Relaxed structures from a DFT study of the aqueous cleavage of the Si-N bond of Si(CH2SiH3)(OH)2-NHSiH3 (a cluster model of SiCN) by HF2⁻ with NH4⁺; 3 further explicit waters, its parts already together

They can include metastable forms and fragments. Learned potentials proposed many of the starting structures.

The reactants' complex (1 C, 2 F, 22 H, 2 N, 5 O and 3 Si atoms, singlet), relaxed in B3LYP-D4 in a continuum of water:
35
pbc="F F F"
O -0.173 -1.064 -1.314
Si -1.038 -0.087 -0.3
O -0.255 0.134 1.138
C -1.319 1.55 -1.132
Si -2.302 2.819 -0.17
N -2.461 -0.924 0.161
Si -3.193 -1.051 1.724
F 3.61 0.598 -2.375
F 3.65 0.051 -0.139
N 2.067 -2.176 0.084
O 0.757 -1.941 2.629
O 1.928 1.651 1.095
O 1.15 0.059 -3.349
H 0.304 -0.635 -2.079
H 0.543 0.736 1.154
H -1.836 1.371 -2.092
H -0.336 1.991 -1.38
H -2.449 4.078 -0.949
H -3.666 2.316 0.139
H -1.634 3.154 1.114
H -2.953 -1.413 -0.589
H -3.197 0.262 2.415
H -4.591 -1.517 1.542
H -2.497 -2.017 2.618
H 3.641 0.349 -1.341
H 1.715 -2.271 1.059
H 1.257 -1.935 -0.522
H 2.755 -1.392 0.033
H 2.5 -3.051 -0.226
H 0.285 -1.197 2.184
H 0.066 -2.593 2.822
H 2.618 1.08 0.675
H 2.27 1.863 1.976
H 0.735 0.904 -3.581
H 2.048 0.296 -3.024

The products' complex (1 C, 2 F, 22 H, 2 N, 5 O and 3 Si atoms, singlet), relaxed in B3LYP-D4 in a continuum of water:
35
pbc="F F F"
O 0.04 1.551 -1.143
Si 1.513 1.699 -0.468
O 1.698 0.823 0.897
C 2.815 1.259 -1.688
Si 2.807 -0.481 -2.395
N -1.009 -1.34 -1.635
Si -2.721 -1.608 -1.483
F -1.913 0.986 2.62
F 1.688 3.259 -0.03
N 0.409 -1.78 0.856
O 0.53 1.555 3.119
O -2.127 2.003 0.278
O -1.698 -1.581 2.708
H -0.791 1.715 -0.6
H 1.267 1.136 1.756
H 2.752 1.964 -2.536
H 3.795 1.423 -1.206
H 4.03 -0.711 -3.205
H 1.624 -0.689 -3.268
H 2.768 -1.497 -1.311
H -0.542 -1.847 -2.389
H -2.946 -3.071 -1.398
H -3.537 -1.076 -2.609
H -3.176 -0.95 -0.235
H 0.599 2.508 3.282
H 0.993 -2.619 0.916
H -0.312 -1.78 1.616
H -0.704 -0.361 -1.666
H -0.085 -1.744 -0.074
H -0.446 1.376 2.96
H 0.998 -0.931 0.939
H -2.921 1.632 -0.135
H -2.077 1.583 1.189
H -1.814 -0.586 2.713
H -1.505 -1.822 3.626

An intermediate (1 C, 2 F, 22 H, 2 N, 5 O and 3 Si atoms, singlet), relaxed in B3LYP-D4 in a continuum of water:
35
pbc="F F F"
O 1.283 0.349 -0.129
Si 0.073 1.162 0.675
O -1.258 1.708 -0.201
C 0.088 1.211 2.546
Si 1.609 0.426 3.301
N -1.008 -0.64 0.745
Si -2.784 -0.539 0.937
F 0.897 2.645 0.502
F 0.678 -1.983 -1.092
N 0.381 -0.584 -3.331
O 2.257 1.44 -2.444
O 1.156 -3.459 1.03
O -2.003 0.83 -2.729
H 1.13 0.132 -3.255
H -1.227 2.658 -0.392
H 0.071 2.264 2.872
H -0.791 0.72 2.992
H 2.855 1.073 2.813
H 1.682 -1.021 2.962
H 1.588 0.536 4.785
H -0.756 -1.184 -0.098
H -3.388 -0.317 -0.39
H -3.264 -1.826 1.495
H -3.105 0.55 1.88
H 1.116 -0.578 -0.449
H 0.497 -1.256 -2.526
H 0.44 -1.07 -4.229
H -0.604 -1.194 1.509
H -0.542 -0.109 -3.231
H 3.21 1.277 -2.51
H 2.001 1.121 -1.544
H 1.305 -2.807 1.731
H 0.982 -2.914 0.219
H -1.776 1.104 -1.81
H -2.794 0.278 -2.633
